Task: estimate the r²SCAN result for C on Si's site near the interface of nitrided SiO2 on 4H-SiC(11-20) (6.8 Å inside the 4H-SiC as measured from interface 2, site with 4 bonds to C) (remark: one site in one model; shallow levels aren't counted).
Answer: thermodynamically stable charge state over the entire 4H-SiC band gap 0.00 e